Within r2SCAN+rVV10 on rev-vdW-DF2 geometries, an ordered monolayer of the amine C8H19N (R-NH2 → RNH2*, R = octyl) on clean GaN(10-10) surface (areal density 2.43 nm⁻², 2-molecule supercell) (remark: this kind of calculation missed its lab check; such changes were mostly too negative; protons moved, so the layer isn't quite the equation's product) is found to have a coating-induced vacuum level shift without band bending of -0.84 eV.